At the PBEsol ΔSCF on r2SCAN geometries level, S at the C position neighboring B at the C position in 4H-SiC (4H polytype, charge -1, on the C site with 4 Si at 1.88 to 1.90 Å and the C site with 4 Si at 1.89 Å, atom: B with 4 Si at 1.87 to 1.92 Å, part of the defect) (remark: such values missed their lab check, which had only other elements) shows a B 1s BE shift referenced to the boron-on-silicon defect with charge -1 of -3.35 eV.